formula; symmetry; method; ε′(633 nm); imaginary part of the dielectric function at 633 nm
CaLaMg2; P4/mmm, #123; r²SCAN; -7.9; 15
GeNi4P2Sr; P4/mmm, #123; r²SCAN; -7.4; 15
Sc5RuCu4; P4/mmm; r²SCAN; -0.98; 9.8
Mo2Ni; I4/mmm, #139; r²SCAN; -5.7; 35
Au2Er; I4/mmm, #139; r²SCAN; 3.8; 25
Ga4Ni4Sr3; I-43m, #217; r²SCAN; -0.93; 15
Ge2SbSc6Te3; C2/m, #12; r²SCAN; 5.2; 14
Co2SnZn; Fm-3m, #225; r²SCAN; 2.5; 16
Al5Pd2Y; Immm, #71; r²SCAN; 2.2; 25
AuCu2Pt9; P4/mmm, #123; r²SCAN; -19; 22
Cu5PdZn6; Cmmm, #65; r²SCAN; -16; 2.2
Ag4Te; I4/m; r²SCAN; 4.6; 19